Calculated properties

SevenNet-0 (machine-learned potential) run on SnIn2Ni3 (P6/mmm) finished: minimum optical phonon frequency ω_min at the Γ point (imaginary modes negative) = 47.22 cm-1
DFT-HSE06 run on MnTiF6 (manganese(II) hexafluorotitanate) (Fm-3m) (remark: doubtful: two programs disagree under PBEsol) finished: minimum optical phonon frequency ω_min at the Γ point (imaginary modes negative) = 14.62 cm-1